When one Ar atom in ZrSiO4 in the amorphous state (at one cell's bottleneck, in a ring of 1 Zr, 6 Si and 7 O atoms, centred 1.68 Å from the nearest atom of the undisturbed glass, closest contact Ar to O 2.60 Å) is calculated with r2SCAN+rVV10 (remark: a learned potential made the glass), the jump distance is 5.7 Å, the largest net host-atom displacement for the hop across the barrier is 1.0 Å, the activation energy for that single hop out of the shallower well (coarser computational settings) is 0.45 eV and the energy barrier for that single jump from its lower-energy side at coarser settings is 2.25 eV. We ran r2SCAN+rVV10 on one H2 molecule in LaAlO3 in the amorphous state (at one cell's bottleneck, in a ring of 2 Al, 2 La and 4 O atoms, centred 1.79 Å from the nearest atom of the undisturbed glass, closest contact H to O 1.81 Å) (remark: a learned potential made the glass; for the intact gas, which may also react with the glass) and found that its jump distance is 6.1 Å, its largest net host-atom displacement for the hop across the barrier is 0.2 Å, its activation energy for that single hop out of the shallower well (coarser computational settings) is 0.68 eV and its energy barrier for that single jump from its lower-energy side at coarser settings is 1.25 eV. We ran r2SCAN+rVV10 on one N2 molecule in MgAl2O4 in the amorphous state (at one cell's bottleneck, in a ring of 4 Al, 1 Mg and 5 O atoms, centred 1.09 Å from the nearest atom of the undisturbed glass, closest contact N to Mg 2.26 Å) (remark: a learned potential made the glass; bonds of the glass change; a lower path may be missing) and found that its jump distance is 4.3 Å, its largest net host-atom displacement for the hop across the barrier is 1.3 Å, its activation energy for that single hop out of the shallower well (coarser computational settings) is 1.51 eV and its energy barrier for that single jump from its lower-energy side at coarser settings is 2.04 eV. We ran r2SCAN+rVV10 on one H2 molecule in Zr2Al2O7 in the amorphous state (at one supercell's bottleneck, with a closest H–O contact of 1.82 Å and its centre 1.78 Å from the nearest atom of the empty host) (remark: a learned potential made the glass; for the intact gas, which may also react with the glass; the gas only turns or shifts at the saddle) and found that its jump distance is 0.4 Å, its largest net host-atom displacement for the hop across the barrier is 0.9 Å, its activation energy for that single hop out of the shallower well (coarser computational settings) is 0.11 eV and its energy barrier for that single jump from its lower-energy side at coarser settings is 0.13 eV. We ran r2SCAN+rVV10 on one H2 molecule in amorphous Sc2O3 (at one cell's bottleneck, in a ring of 3 Sc and 3 O atoms, centred 1.83 Å from the nearest atom of the undisturbed glass, closest contact H to O 1.87 Å) (remark: a learned potential made the glass; bonds of the glass change; for the intact gas, which may also react with the glass) and found that its jump distance is 3.0 Å, its largest net host-atom displacement for the hop across the barrier is 0.2 Å, its activation energy for that single hop out of the shallower well (coarser computational settings) is 1.04 eV and its energy barrier for that single jump from its lower-energy side at coarser settings is 1.30 eV. We ran r2SCAN+rVV10 on one He atom in La2Si2O7 in the amorphous state (at one cell's bottleneck, in a ring of 3 La, 2 Si and 5 O atoms, centred 1.85 Å from the nearest atom of the undisturbed glass, closest contact He to O 2.20 Å) (remark: a learned potential made the glass) and found that its jump distance is 2.9 Å, its largest net host-atom displacement for the hop across the barrier is 0.3 Å, its activation energy for that single hop out of the shallower well (coarser computational settings) is 0.05 eV and its energy barrier for that single jump from its lower-energy side at coarser settings is 0.56 eV. We ran r2SCAN+rVV10 on one N2 molecule in MgSiO3 in the amorphous state (at one supercell's bottleneck, with a closest N–Mg contact of 2.15 Å and its centre 1.22 Å from the nearest atom of the empty host) (remark: a learned potential made the glass; bonds of the glass change; counted from a lower form of the glass) and found that its jump distance is 0.9 Å, its largest net host-atom displacement for the hop across the barrier is 1.1 Å, its activation energy for that single hop out of the shallower well (coarser computational settings) is 0.16 eV and its energy barrier for that single jump from its lower-energy side at coarser settings is 0.19 eV. When one NO molecule in amorphous SiBCN with 8% H (modelled as Si28B24N54C8H10) (at one cell's bottleneck, in a ring of 5 Si, 2 B and 7 N atoms, centred 1.27 Å from the nearest atom of the undisturbed glass, closest contact N to H 2.08 Å) is calculated with r2SCAN+rVV10 (remark: the glass is a bond-switching model; the search can miss sites where the gas takes an electron or reacts; for the intact gas, which may also react with the glass), the jump distance is 6.2 Å and the largest net host-atom displacement for the hop across the barrier is 0.1 Å. When one N2 molecule in HfAl2O5 in the amorphous state (at one cell's bottleneck, in a ring of 4 Al, 2 Hf and 6 O atoms, centred 1.58 Å from the nearest atom of the undisturbed glass, closest contact N to O 2.06 Å) is calculated with r2SCAN+rVV10 (remark: a learned potential made the glass; bonds of the glass change; for the intact gas, which may also react with the glass; the gas is partly an ion, which semilocal DFT favours; one of the path's saddles is unconfirmed, so the barrier may be too low; a lower path may be missing), the jump distance is 2.4 Å, the largest net host-atom displacement for the hop across the barrier is 1.9 Å, the activation energy for that single hop out of the shallower well (coarser computational settings) is 0.94 eV and the energy barrier for that single jump from its lower-energy side at coarser settings is 1.25 eV. We ran r2SCAN+rVV10 on one CH4 molecule in amorphous GeS2 (at one cell's bottleneck, centred 2.38 Å from the nearest atom of the undisturbed glass, closest contact H to S 2.37 Å) (remark: a learned potential made the glass; the top is approximate, as no saddle converged) and found that its jump distance is 3.4 Å, its largest net host-atom displacement for the hop across the barrier is 3.1 Å, its activation energy for that single hop out of the shallower well (coarser computational settings) is 0.10 eV and its energy barrier for that single jump from its lower-energy side at coarser settings is 1.05 eV.